DD-PBE0 on HSE06 geometries predicts that a Pt dopant on a Ti site (PtTi) in tetragonal SrTiO3 (charge -1, spin 1/2, about C1 symmetry, nucleus: Ti with 6 O at 1.79 to 2.03 Å, 3.93 Å from the atom with the most spin) (remark: not checked against measurements; some of the distortion may be the host's own) has a ⁴⁷Ti quadrupolar coupling constant of -26.6 MHz.
DD-PBE0 on HSE06 geometries gives a vanadium dopant on a Ti site in rutile TiO2 [P42/mnm, tetragonal] (charge -1, spin 1, about D2h symmetry, nucleus: Ti with 6 O at 1.93 to 2.00 Å, 3.57 Å from the atom with the most spin, mean of 4 alike) (remark: not checked against measurements) a ⁴⁷Ti quadrupolar coupling constant of -19.5 MHz.